Calculated properties

α-cristobalite SiO2(101) with an F coverage of 4.9 nm⁻², ligand transfer F* + SiF2Cl2 → Cl* + SiF3Cl, which hands Cl to a top Si atom (originally bonded to 3 O and 1 F), 1.63 nm² cell; transition-state theory on rev-vdW-DF2//r2SCAN+rVV10 (remark: r2SCAN+rVV10 missed its lab check on barriers); common logarithm of the reaction frequency per free site in s⁻¹ at 150 °C, gas supplied at 1 Torr: -19.9; common logarithm of the reaction frequency per free site in s⁻¹ at 250 °C, gas supplied at 1 Torr: -16.0; common logarithm of the reaction frequency per free site in s⁻¹ at 350 °C, gas supplied at 1 Torr: -13.3; log10 of the rate coefficient in s⁻¹ for crossing the activation barrier from the adsorbed state, 150 °C: -11.3; log10 of the rate coefficient in s⁻¹ for crossing the activation barrier from the adsorbed state, 250 °C: -6.9; log10 of the rate coefficient in s⁻¹ for crossing the activation barrier from the adsorbed state, 350 °C: -4.0